Computed values

Compound & Symmetry & System & Functional & Remark & Energy of the lowest-lying plasmon mode for the most conducting or the mean polarization [eV] \\
\hline
hexagonal ScMgIn & P63/mmc, #194 & - & r2SCAN+rVV10, for the best-conducting or the mean polarisation & above a zero of ε1 at 0.77 eV that is too damped to count & 12.63 \\
hexagonal LaNbGe3 & P63/mmc, #194 & - & r2SCAN+rVV10, for the best-conducting or the mean polarisation & above a zero of ε1 at 0.61 eV that is too damped to count & 16.26 \\
orthorhombic NdGeSi & Imma, #74 & - & r2SCAN, for the best-conducting or the mean polarisation & - & 14.65 \\
rhombohedral Ni3C & R-3c, #167 & wavelength: 633, thickness: 10 & PBEsol, for the best-conducting or the mean polarisation & above a zero of ε1 at 1.90 eV that is too damped to count & 10.31 \\
tetragonal Pr4AsSe3 & I4/mmm, #139 & - & r2SCAN+rVV10, for the best-conducting or the mean polarisation & - & 2.01 \\
Sc5SiSe4 & I4/m & wavelength: 633, thickness: 10 & PBEsol, for the best-conducting or the mean polarisation & above a zero of ε1 at 1.44 eV that is too damped to count & 17.51 \\
orthorhombic Ba3Nb16O23 & Cmmm, #65 & - & r2SCAN, for the best-conducting or the mean polarisation & above a zero of ε1 at 0.63 eV that is too damped to count & 13.20 \\
rhombohedral Fe5Co4Ge & R-3m, #166 & - & r2SCAN, for the best-conducting or the mean polarisation & above a zero of ε1 at 1.66 eV that is too damped to count & 16.64 \\
YMn4Ga4Al4 & I4/mmm & wavelength: 555, thickness: 10 & r2SCAN, for the best-conducting or the mean polarisation & above a zero of ε1 at 2.49 eV that is too damped to count & 16.10 \\
MnFeCo2 & Fm-3m & - & r2SCAN, for the best-conducting or the mean polarisation & above a zero of ε1 at 0.51 eV that is too damped to count & 7.36 \\
hexagonal Na2MgTl & P63/mmc, #194 & - & r2SCAN, for the best-conducting or the mean polarisation & - & 9.06 \\
tetragonal SrSc2O2 & I4/mmm, #139 & wavelength: 1550, thickness: 10 & PBEsol, for the best-conducting or the mean polarisation & above a zero of ε1 at 2.05 eV that is too damped to count & 11.52 \\
Y3Pd6Zn2 & Im-3m & - & r2SCAN, for the best-conducting or the mean polarisation & above a zero of ε1 at 0.54 eV that is too damped to count & 11.09 \\
rhombohedral Pt3Pb2Te2 & R-3m, #166 & - & r2SCAN, for the best-conducting or the mean polarisation & above a zero of ε1 at 0.89 eV that is too damped to count & 13.79 \\
tetragonal Ta4GaSi & I422, #97 & - & r2SCAN, for the best-conducting or the mean polarisation & above a zero of ε1 at 1.37 eV that is too damped to count & 20.82 \\
monoclinic Sc6SbSe5 & C2/m, #12 & - & r2SCAN, for the best-conducting or the mean polarisation & above a zero of ε1 at 1.96 eV that is too damped to count & 18.38 \\
orthorhombic AlZr6N4 & Cmcm, #63 & - & r2SCAN+rVV10, for the best-conducting or the mean polarisation & above a zero of ε1 at 0.83 eV that is too damped to count & 15.58 \\
Zr4TaC4 & I4/m & - & r2SCAN+rVV10, for the best-conducting or the mean polarisation & above a zero of ε1 at 1.43 eV that is too damped to count & 20.08 \\
tetragonal ZrNbSb & I4/mmm, #139 & - & r2SCAN, for the best-conducting or the mean polarisation & above a zero of ε1 at 0.68 eV that is too damped to count & 18.19 \\
LaOsGe3 & I4mm & - & r2SCAN, for the best-conducting or the mean polarisation & above a zero of ε1 at 0.68 eV that is too damped to count & 15.87 \\
orthorhombic Nb6GaC4 & Cmcm, #63 & - & r2SCAN, for the best-conducting or the mean polarisation & above a zero of ε1 at 0.42 eV that is too damped to count & 21.94 \\
CaGe & Cmcm & - & r2SCAN, for the best-conducting or the mean polarisation & above a zero of ε1 at 0.95 eV that is too damped to count & 13.17 \\
orthorhombic Ta2Nb10RhAu3 & Pmmm, #47 & - & r2SCAN, for the best-conducting or the mean polarisation & - & 17.43 \\
monoclinic WAl4 & Cm, #8 & - & r2SCAN, for the best-conducting or the mean polarisation & above a zero of ε1 at 0.56 eV that is too damped to count & 18.62 \\